Computed values

| crystal | case | method | remark | adsorption energy E_ads (negative = bound) [eV] | shift in adsorption energy vs. the clean surface (positive if weaker) [eV] |
|---|---|---|---|---|---|
| SiH4* on Si-terminated NiSi2(111) precovered by CO* at 7.8 nm⁻² | 1.15 nm² cell | RPBE//rev-vdW-DF2 | the same calculation in rev-vdW-DF2 missed its lab check on clean surfaces; the surface itself rearranges; the layer rearranges into a lower form than its reference; an adsorbed state may be short-lived; the layer has a lower arrangement that the search missed; the layer is metastable | 0.37 | 0.27 |